Formula	Symmetry	Functional	Bulk modulus [GPa]
Ba2SnRuO6	P4/mmm	SevenNet-0 (machine-learned potential)	138